DFT results

bare Cu(111) surface, reaction Hf(NO3)4 → HfN4O12* (with its ring open) at a full inhibitor layer of acetic acid (bound by AcOH → C2H3O2* + ½ H2; 6.7 per nm²), less one molecule per cell,, surface cell area 1.48 nm² / optB88-vdW//r²SCAN+rVV10 (remark: not checked against measurements; the inhibitors move aside, over an unknown barrier) / reaction energy with the products still adsorbed, referenced to the separated reactants: -1.72 eV
gaseous MoCl5(NMe3)⁺, triplet, in loosely held pieces, cation of: pentachloro(trimethylamine)molybdenum / ωB97X-D3(BJ) / Hirshfeld atomic charge of Mo: 0.65 e / minimum Hirshfeld atomic charge q(Cl): -0.17 e / maximum Cl partial atomic charge (Hirshfeld): 0.05 e / Hirshfeld spin population on the Mo atom: 0.82 / lowest Hirshfeld spin population on a single Cl atom: -0.01 / maximum Hirshfeld spin population on a single Cl atom: 0.06